r2SCAN+rVV10 predicts that rock salt Zn0.67Mg0.33O with Ga on 8.33% of the cation sites and compensating vacancies on 4.17% of the cation sites (stress-free, one quasi-random Zn26Mg16Ga4O48 cell) has an effective coordination of Zn atoms of 5.9, an average bond length of Zn of 2.119 Å, an effective coordination of Mg atoms of 5.9, an average bond length of Mg of 2.096 Å, an effective coordination of Ga atoms of 5.8 and an average bond length of Ga of 2.004 Å.

r2SCAN+rVV10 gives rock salt Zn0.67Mg0.33O with Li on 4.17% of the cation sites and compensating vacancies on 2.08% of the O sites (stress-free, one quasi-random Zn30Mg16Li2O47 cell) an effective coordination of Zn atoms of 5.7, an average bond length of Zn of 2.109 Å, an effective coordination of Mg atoms of 6.0, an average bond length of Mg of 2.101 Å, an effective coordination of Li atoms of 5.9 and an average bond length of Li of 2.167 Å.